r²SCAN run on KLaO2 in R-3m finished: mass per unit volume = 4.69 g/cm3, E_hull (compound itself excluded from the hull) = -112 meV atom⁻¹, E_coh per atom = 5.48 eV/atom; vs observed: density = 4.72 g/cm³ (α-NaFeO2 type, X-ray density)
PBE run on InS in C2/c finished: formation energy from the elements = -0.53 eV/atom; vs observed: InS (Pnnm): formation enthalpy = -138.1 kJ/mol (298.15 K)
r2SCAN+U+rVV10 run on Rb2CoPtCl6 in P4/mmm finished: total magnetic moment per atom = 0.00 μ_B/atom
r²SCAN run on Th3P4-type Th3As4 finished: total magnetic moment per atom = 0.00 μ_B/atom
PBE run on thulium(III) bromide in R-3 finished: mean atomic volume = 40.2 A^3/atom
r²SCAN run on SrTcAsF in P4/nmm finished: mean atomic volume = 18.5 A^3/atom
r²SCAN run on LuMn6GaSn5 in P-6m2 finished: calculated energy gap = 0.00 eV
r2SCAN+U run on Cs2Co2O5 in Cmce finished: maximum local moment m_max = 2.78 Bohr magnetons, magnetisation μ0M = 0.00 T, E(lowest non-FM order) − E(FM) = -480 meV per magnetic atom
r²SCAN run on WIrB4 in P-6m2 finished: mass per unit volume = 12.38 g/cm3, E_hull (compound itself excluded from the hull) = 54 meV atom⁻¹, E_coh per atom = 6.88 eV/atom, N(EF) = 0.31 per eV per atom
spin-polarised G0W0@HSE06 run on iron(III) fluoride in Pm-3m finished: energy of the lowest unoccupied d state relative to the CBM (G0W0 on HSE06) = 0.00 eV
r2SCAN+rVV10 run on Li2YVN3 in C2/m finished: mass per unit volume = 3.90 g/cm3, E_coh per atom = 5.05 eV/atom
r2SCAN+rVV10 run on K2MnI4 in P21/m finished: mass per unit volume = 3.73 g/cm3, E_hull (compound itself excluded from the hull) = 11 meV atom⁻¹, E_coh per atom = 2.89 eV/atom